DFT results

Crystal, Symmetry, System, Functional, Remark, Result
Sc2Cu2Sn, Cmmm, -, PBEsol, -, Debye temperature derived from elastic moduli 333.4 K
V5S4, I4/m, "Na substituting for vanadium (7-fold site), 1 in 15", HSE06, doubtful: it includes the strain energy of another functional's geometry, ΔE_sub 1.91 eV
Cd4SSe3, Amm2, -, r2SCAN, -, length of lattice vector a 4.295 Å; lattice constant b 8.593 Å; c lattice constant 12.14 Å; density ρ 5.324 g cm⁻³; mean nearest-neighbour (NN) spacing 2.604 Å; average nearest-neighbor distance around Cd (CN = 4) 2.631 Å
C54 titanium disilicide, Fddd, "Sb substituting for Ti, 1 in 12", r²SCAN+SOC, doubtful: it includes the strain energy of another functional's geometry, ΔE_sub 5.66 eV
CrRu2Zn, P4/mmm, -, HSE06, -, electronic DOS in a window of about ±0.2 eV centered on the Fermi energy 0.354 states/eV per atom; mean Fermi speed 6.046 10⁵ m/s
stannite Cu2HgGeS4, I-42m, "Si substituting for Hg, 1 in 4", r2SCAN, -, ΔE_sub 0.83 eV
AuCuSi, F-43m, -, HSE12s, doubtful, electronic DOS in a window of about ±0.4 eV centered on the Fermi energy 0.337 states/eV per atom
VSnS4, C2/m, "2D sheet, 2 layers", LDA, -, E_vac − E_F 6.22 eV
Sr2Ni4GeSi, P-3m1, -, PET-OMat-S (machine-learned potential), -, formation energy from the elements -0.44 eV atom⁻¹
Mg2NiAg, Fm-3m, "Cu substituting for Ag, 1 in 8", PBEsol, -, electronic DOS in a window of about ±0.4 eV centered on the Fermi energy 0.422 states/eV per atom
TiNi8(100) slab, I4/mmm, 11.1 Å film, PBEsol, -, E_vac − E_F 4.76 eV
Rb2CdF2Cl2, -, "film with its surfaces parallel to the (100) planes, about 9 Å thick (on the ordered crystal's own axes)", HSE06, -, calculated band gap 5.32 eV
HfTe2, P63mc, "neutral Hf interstitial, 24-atom cell", r²SCAN+D3(BJ), -, electronic DOS in a window of about ±0.4 eV centered on the Fermi energy 0.413 states/eV per atom
V2MoRu, P4/mmm, "neutral antisite vanadium on the Ru sublattice, 32-atom cell, from the pure elements", r2SCAN, -, defect formation enthalpy ΔH_f 0.43 eV
TiV2, -, "film with its surfaces parallel to the (10-10) planes, about 13 Å thick", HSE06, -, E_vac − E_F 4.10 eV
wurtzite-stannite Cu2HgSiS4, -, "Au substituting for Hg, 1 in 4", LDA, -, calculated largest energy gap near the Fermi level 0.542 eV; calculated electronic gap between occupied and empty levels 0.000 eV
MoCoNi2Si5(100) slab, I-4m2, 7.5 Å film, PBEsol, -, E_vac − E_F 4.61 eV
1T-silicon ditelluride, -, "Re substituting for Si, 25% Re", LDA, -, electronic DOS in a window of about ±0.4 eV centered on the Fermi energy 0.649 states/eV per atom
Sr4IrPd(001) slab, C2/c, 6.4 Å film, HSE06, -, electronic DOS in a window of about ±0.2 eV centered on the Fermi energy 0.560 states/eV per atom
Ca4MgAg5, P4/mmm, "Hf substituting for Ca (8-fold site), 1 in 16", r2SCAN, -, electronic DOS in a window of about ±0.4 eV centered on the Fermi energy 0.565 states/eV per atom
Li5CrCl8, Cmmm, "neutral Cl monovacancy (next to 5 Li), 28-atom cell", HSE06, -, calculated largest energy gap near the Fermi level 2.901 eV; calculated electronic gap between occupied and empty levels 0.000 eV; total spin moment m_s of the cell 7 Bohr magnetons; maximum site-projected spin moment 3.367 Bohr magnetons
Sn2TiO4, P42/mbc, "Ta substituting for Ti, 1 in 4", r2SCAN, doubtful, total spin moment m_s of the cell 1 Bohr magnetons
Y2Au2Pb(100) slab, P42/mnm, 7.9 Å film, PET-OMat-S (machine-learned potential), doubtful, surface energy σ 0.96 J/m^2
Ba2RaAl3Si3H3, R3, -, r2SCAN, -, hole effective mass m_h* harmonically averaged over directions 0.750 m₀; median energy of optical transitions 3.096 eV; mixing energy relative to RaAlSiH and BaAlSiH in the P3m1 structure 2.149 meV per atom
Hf4S3Se4Te, Pm, "neutral S vacancy (site 2 of 3), 24-atom cell, from the pure elements", PBEsol, doubtful: it includes the strain energy of another functional's geometry, defect formation enthalpy ΔH_f 4.17 eV
CaPt2GaSi(100) slab, P4/nmm, 8.3 Å film, r²SCAN+D3(BJ)-ATM, -, surface energy σ 1.29 J/m^2
Hf2ZrS3Se3, P31m, "sheet, 2 layers", r²SCAN+D3(BJ), -, m_e* 0.45 m₀
Nb2Co3Sn(10-10) slab, P63/mmc, 8.6 Å film, PBEsol, -, calculated band gap 0.00 eV
Nb3Se2, -, "neutral Nb monovacancy (10-fold site) in a sheet, 45-atom cell, Nb-rich", PBEsol, doubtful, defect formation enthalpy ΔH_f 2.29 eV
Hg2Zn2S3Se(010) slab, Cm, 10.0 Å film, WC, -, E_vac − E_VBM 5.60 eV
V4InC2Sb, P-6m2, "Ta substituting for vanadium (site 2 of 2), 1 in 16", r²SCAN-L, doubtful: it includes the strain energy of another functional's geometry, ΔE_sub 0.01 eV
TaNb3AsP3, Cm, "neutral antisite As on the P sublattice (site 6 of 6), 32-atom cell, from the pure elements", HSE06, doubtful: it includes the strain energy of another functional's geometry, defect formation enthalpy ΔH_f 0.72 eV